| compound | space group | case | functional | remark | result |
|---|---|---|---|---|---|
| Li2PbWO6 (lithium lead tungsten oxide) | #83 | - | PET-MAD-S 1.6 (machine-learned potential) | - | elastic constant C44 33.39 GPa |
| YGa3N4 (yttrium gallium nitride) | #6 | - | GW (G0W0@PBE) | - | calculated smallest direct gap 2.188 eV |
| pyrite-type magnesium ditelluride | - | -0.75% biaxial strain parallel to (111) | LDA | - | lowest optical phonon at the zone centre (negative if imaginary) 52.86 cm⁻¹ |
| FeCoPdNi intermetallic | #47 | biaxially strained by +3% in the (100) plane, cell otherwise fixed | PBEsol | doubtful | mean Fermi velocity 3.453 10⁵ m/s |
| KLiNb2O6 (potassium lithium niobium oxide) | #146 | - | WC | - | lowest optical phonon at the zone centre (negative if imaginary) 61.10 cm⁻¹ |
| K2NaCl3 (potassium sodium chloride) | #139 | - | WC | - | hole mass (harmonic mean over directions) 1.926 m_e |
| Ca3BiPO8 | #160 | - | LDA | - | calculated band gap 1.53 eV |
| Mg2YSbO2 | #139 | pressure: 4 GPa | r²SCAN | - | volume 15.8 Å³ per atom |
| GeSi9 | #119 | - | PET-OMAD-S (machine-learned potential) | - | elastic constant C44 61.38 GPa |
| Mn3Co4Ni intermetallic | #38 | - | MEAM (force field) | - | lowest optical phonon at the zone centre (negative if imaginary) 128.6 cm⁻¹ |
| InAlSb2 (indium aluminum antimonide) | #160 | -3% [0001] uniaxial strain, lateral dimensions fixed | PBE | - | hole mass (harmonic mean over directions) 0.078 m_e; energy relative to the unstrained cell 8.391 meV/atom; uniaxial stress, positive in tension -2.654 GPa |
| CsLiSnN2 (cesium lithium tin nitride) | #115 | -0.5% biaxial strain parallel to (001) | PBEsol+D3(BJ) | - | volume 18.6 Å³ per atom |